{"compound": "trigonal ReRu", "space_group": "#156", "method": "GGA-PBEsol", "volume [Å3/atom]": 13.9}
{"compound": "monoclinic Au2AsPO8", "space_group": "#5", "method": "GGA-PBE", "lattice parameter a [Å]": 7.879, "length of lattice vector b [Å]": 6.259, "c [Å]": 7.830, "mass per unit volume [g/cm3]": 5.457, "⟨dNN⟩ [Å]": 1.706, "conventional unit-cell parameter β [degrees]": 98.22}